Simulation summary

Within rev-vdW-DF2, SiH2Cl/CH2CHCH2-covered δ-Ni2Si(100) (b < a < c, Ni-terminated, 2.9 CH2CHCH2/nm²) (simulation cell of 1.05 nm² in the surface plane) (remark: the layer rearranges into a higher form than its reference, and a lower one may exist) is found to have a net QTAIM charge on the adsorbate of -0.01 e, an adsorption-induced work function change of 0.27 eV and a highest harmonic vibrational frequency of the adsorbate of 2140 cm⁻¹.
AlH3(N(CH3)3) adsorbed on Al/Sc-terminated Al3Sc(111) precovered with 5.2 I per nm² (simulation cell of 1.16 nm² in the surface plane) was studied in rev-vdW-DF2 (remark: the layer rearranges into a higher form than its reference, and a lower one may exist), where its net QTAIM charge on the adsorbate equals -0.14 e, its adsorption-induced work function change equals -1.00 eV and its highest harmonic vibrational frequency of the adsorbate equals 3052 cm⁻¹.
Within rev-vdW-DF2, single I atom on CoSi(100) terminated by both Co and Si, bearing 1.9 C5H5 per nm² (simulation cell of 1.56 nm² in the surface plane) is found to have a net QTAIM charge on the adsorbate of -0.36 e, an adsorption-induced work function change of 0.21 eV and a highest harmonic vibrational frequency of the adsorbate of 111 cm⁻¹.
CH3C(CH)C(CH)CH3 adsorbed on the Al/Ru termination of RuAl(110) was studied in rev-vdW-DF2, where its net QTAIM charge on the adsorbate equals -1.29 e, its Δφ on adsorption at 1.01 nm² per adsorbate equals -0.68 eV and its highest harmonic vibrational frequency of the adsorbate equals 3014 cm⁻¹.
CCO on CHC/Rh(111) at a precoverage of 3.0 CHC/nm² (simulation cell of 1.01 nm² in the surface plane) was studied in rev-vdW-DF2, where its net QTAIM charge on the adsorbate equals -0.43 e, its adsorption-induced work function change equals 0.30 eV and its highest harmonic vibrational frequency of the adsorbate equals 1867 cm⁻¹.
Within r2SCAN+rVV10, N2 adsorbed on bare bixbyite In2O3(111) (coverage 0.56 per nm², intact) is found to have a net atoms-in-molecules (Bader) charge on the adsorbate of -0.01 e and a ΔE_vac on adsorption of -0.08 eV.
SiMe4 adsorbed on fluorinated anatase TiO2(101), with 5.2 terminal F and 5.2 bridging F per nm² (molecularly adsorbed at 0.86 per nm²) was studied in r2SCAN+rVV10, where its net atoms-in-molecules (Bader) charge on the adsorbate equals 0.04 e and its ΔE_vac on adsorption equals -0.08 eV.
SiH3 on Si-terminated tetragonal WSi2(112) with 6.4 preadsorbed Br atoms per nm² (simulation cell of 1.24 nm² in the surface plane) was studied in rev-vdW-DF2 (remark: the surface itself rearranges; the layer has a lower arrangement that the search missed), where its net QTAIM charge on the adsorbate equals -0.25 e, its adsorption-induced work function change equals -0.10 eV and its highest harmonic vibrational frequency of the adsorbate equals 2108 cm⁻¹.